First-principles data

Q: What does rSCAN give for Pb3SnS3Se [R3m]?
A: The calculated smallest direct gap is 0.342 eV.